Simulation summary

PBEsol ΔSCF on r2SCAN+rVV10 geometries gives a surface Ni atom (bonded to 5 Si, and to Ga of the adsorbate; 0.1 Å below the adsorbate-free surface's top heavy atom) beside reacted GaEt3 (split into C2H5Ga (on Ni) and 2 × C2H5 (on Si)) on bare Pnma-NiSi(010) (shortest cell edge along b) (areal coverage of 0.89 per square nanometer) (remark: its lab check passed, but had no case like this; the thin slab distorts; the surface is metastable, as it has a lower form; other products may be lower) a XPS chemical shift of Ni 2p3/2 from the substrate component of -0.46 eV.